Calculations on Al₃BN₂P₂ in #115 (under biaxial strain of +1.6% in the (001) plane) with HSE06 hybrid DFT yield a lattice constant a of 3.371 angstrom, a unit-cell parameter c of 9.154 angstrom, a mass density of 2.901 g/cm³, an average nearest-neighbour interatomic distance of 1.966 angstrom, a shortest Al nearest-neighbour distance of 1.934 angstrom and a largest Al–ligand distance in the first coordination shell of 1.954 angstrom.

Calculations on GaAlO₃ in #160 (pressure: 0.5 GPa) with rev-vdW-DF2 yield a lattice constant a of 3.032 angstrom, a unit-cell parameter c of 19.32 angstrom, a mass density of 4.686 g/cm³, an average nearest-neighbour interatomic distance of 1.861 angstrom, a shortest Al nearest-neighbour distance of 1.898 angstrom and a largest Al–ligand distance in the first coordination shell of 2.092 angstrom.

With r2SCAN meta-GGA, we obtain for GaAl3PAs3 in Amm2 (-3% biaxial strain in the (001) plane) a lattice constant a of 3.857 angstrom, a b-axis lattice constant of 7.713 angstrom, a unit-cell parameter c of 11.55 angstrom, a mass density of 3.929 g/cm³, an average nearest-neighbour interatomic distance of 2.389 angstrom and a shortest As nearest-neighbour distance of 2.409 angstrom.

Calculations on Ir₂NiGa in #123 with DFT (PBEsol) yield a lattice constant a of 4.190 angstrom, a unit-cell parameter c of 2.944 angstrom, a mass density of 16.47 g/cm³ and an average nearest-neighbour interatomic distance of 2.561 angstrom.

With r2SCAN meta-GGA, we obtain for Rh₅InAl₄ in #123 a lattice constant a of 2.972 angstrom, a unit-cell parameter c of 15.71 angstrom, a mass density of 8.824 g/cm³ and an average nearest-neighbour interatomic distance of 2.583 angstrom.

Calculations on Mg₂VO₃ in #71 with r2SCAN meta-GGA yield a lattice constant a of 2.959 angstrom, a b-axis lattice constant of 4.251 angstrom, a unit-cell parameter c of 9.061 angstrom, a mass density of 4.299 g/cm³ and an average nearest-neighbour interatomic distance of 2.089 angstrom.

Calculations on PbWO₃ in #221 with r2SCAN meta-GGA yield a lattice constant a of 4.001 angstrom, a mass density of 11.38 g/cm³ and an average nearest-neighbour interatomic distance of 2.166 angstrom.

With r2SCAN meta-GGA, we obtain for Pb2SnSTe2 in P3m1 (at 1.5 GPa) a lattice constant a of 4.408 angstrom, a unit-cell parameter c of 10.76 angstrom, a mass density of 7.527 g/cm³, an average nearest-neighbour interatomic distance of 3.065 angstrom, a shortest Pb nearest-neighbour distance of 2.981 angstrom and a largest Pb–ligand distance in the first coordination shell of 3.231 angstrom.

Calculations on Ga₄TeSeS₂ in #8 (under biaxial strain of +1% in the (100) plane) with r2SCAN+D3(BJ) yield a lattice constant a of 16.34 angstrom, a b-axis lattice constant of 3.805 angstrom, a unit-cell parameter c of 6.542 angstrom, a mass density of 4.511 g/cm³, an average nearest-neighbour interatomic distance of 2.405 angstrom and a shortest Te nearest-neighbour distance of 2.614 angstrom.

With HSE06 hybrid DFT, we obtain for SrAg₂Te₂ in #139 a lattice constant a of 4.302 angstrom, a unit-cell parameter c of 15.12 angstrom, a mass density of 6.629 g/cm³ and an average nearest-neighbour interatomic distance of 3.039 angstrom.

With DFT (PBEsol), we obtain for ZrSe in P63/mmc a lattice constant a of 3.475 angstrom, a unit-cell parameter c of 7.370 angstrom, a mass density of 7.332 g/cm³ and an average nearest-neighbour interatomic distance of 2.724 angstrom.

With r2SCAN meta-GGA, we obtain for AgAuSb in #129 a lattice constant a of 4.428 angstrom, a unit-cell parameter c of 6.553 angstrom, a mass density of 11.03 g/cm³, an average nearest-neighbour interatomic distance of 2.833 angstrom and a mean separation ⟨d⟩ between gold and its 12 closest neighbors of 2.979 angstrom.

Calculations on K₂NaI₃ in #71 with HSE06 hybrid DFT yield a lattice constant a of 4.861 angstrom, a b-axis lattice constant of 6.992 angstrom, a unit-cell parameter c of 14.73 angstrom, a mass density of 3.196 g/cm³, an average nearest-neighbour interatomic distance of 3.396 angstrom and a mean separation ⟨d⟩ between iodine and its 6 closest neighbors of 3.472 angstrom.

Calculations on Be2Hg2ZnS5 in I-4m2 (-2.4% uniaxial strain along [110]) with r2SCAN meta-GGA yield a lattice constant a of 3.701 angstrom, a unit-cell parameter c of 28.39 angstrom, a mass density of 5.510 g/cm³, an average nearest-neighbour interatomic distance of 2.278 angstrom, a shortest Hg nearest-neighbour distance of 2.536 angstrom and a largest Hg–ligand distance in the first coordination shell of 2.538 angstrom.

With r2SCAN meta-GGA, we obtain for Ba₃SrSn₂S₈ in #5 a lattice constant a of 10.73 angstrom, a b-axis lattice constant of 7.657 angstrom, a unit-cell parameter c of 10.16 angstrom, a mass density of 3.950 g/cm³, an average nearest-neighbour interatomic distance of 2.584 angstrom and an angle between the a and c axes of the conventional cell of 91.25 °.

With r2SCAN meta-GGA, we obtain for Tl₂PtBr₅Cl in #107 a lattice constant a of 7.287 angstrom, a unit-cell parameter c of 10.18 angstrom, a mass density of 6.380 g/cm³ and an average nearest-neighbour interatomic distance of 2.699 angstrom.